First-principles data

* zinc-blende gallium(III) arsenide, uniaxial strain ∥ [111]: +2%, transverse dimensions constant: bond-order (force field) E_strain 3.863 meV/atom, σ (uniaxial, tension positive) 2.694 GPa